DFT results

HfRuNiAl (space group F-43m) was studied in HSE06 hybrid DFT, where its lowest optical phonon at the zone centre (negative if imaginary) equals 182.9 cm⁻¹. Within r2SCAN meta-GGA, tetragonal copper indium gallium sulfide (Cu2InGaS4) (space group I-4) is found to have a volume of 19.9 Å³ per atom. Within MACE-MPA-0 (machine-learned potential), Cu3Au-type TiIr3 (biaxially strained by +1% in the (111) plane) is found to have a lowest optical phonon at the zone centre (negative if imaginary) of 115.7 cm⁻¹. AlBN2 (space group Pmn21) was studied in DFT-LDA, where its volume equals 7.8 Å³ per atom. chalcopyrite BeSnP2 was studied in HSE06 hybrid DFT, where its calculated smallest direct gap equals 1.782 eV. Zn2NH (space group R-3m) was studied in DFT (PBEsol), where its formation energy equals 0.29 eV per atom. Within r2SCAN meta-GGA, In4GaAs2P3 (space group R3m) is found to have a density of 4.984 g/cm³, a mean distance to the nearest neighbour of 2.524 Å, a lattice constant a of 4.170 Å, a lattice constant c of 51.22 Å and a mean distance from the P site to its 4 nearest neighbours of 2.527 Å. Within r2SCAN meta-GGA, monoclinic calcium metaniobate (space group C2/m) is found to have a shortest distance from O to its first shell of neighbours of 1.806 Å and a longest distance from O to its first shell of neighbours of 2.230 Å. Cs2CoS2F (space group P-3m1) was studied in HSE06 hybrid DFT, where its bulk modulus equals 53 GPa. tetragonal Mg2BC2 (space group I4/mmm) was studied in HSE12, where its calculated band gap equals 0.00 eV. TiPt2S2Se4 (space group P3m1) (-1.5% biaxial strain in the (0001) plane) was studied in rVV10, where its volume equals 21.2 Å³ per atom. Within rVV10, GaB2N2As (space group P3m1) is found to have a density of states within about 0.4 eV of the Fermi level of 0.191 states/eV per atom.